[HSE06 hybrid DFT] TiNb2CN2 (Amm2): calculated energy gap = 0.0 eV